Calculated properties

Crystal  Space group  System  Theory  Calculated energy of the absorption threshold above the fundamental gap [eV]  RI at 589 nm  Birefringence at 589 nm
monoclinic Cu<sub>2</sub>Ga<sub>2</sub>Se<sub>3</sub>S  #5  gap: HSE06, wavelength: 589, thickness: 500  an independent-particle absorption spectrum (r²SCAN+rVV10, shifted to HSE06's gap)  0.11  3.10  0.062